DFT results

At the DFT (PBEsol) level, NiZn₁₃ (C2/m, No. 12) shows an average nearest-neighbor distance at the 12-coordinate Ni site of 2.550 Å. At the DFT (PBEsol) level, Fe₂Au₆Ni (C2/m, No. 12) shows an average nearest-neighbor distance at the 12-coordinate Ni site of 2.726 Å. At the DFT (r2SCAN) level, Ni₅Sn (C2/m, No. 12) shows an average nearest-neighbor distance at the 12-coordinate Ni site of 2.560 Å. At the DFT (PBEsol) level, Pd2Ni3In2 (C2/m) shows an average nearest-neighbor distance at the 12-coordinate Ni site of 2.712 Å. At the DFT (PBEsol) level, Ni3Pt2Ag (Cm) shows an average nearest-neighbor distance at the 12-coordinate Ni site of 2.631 Å.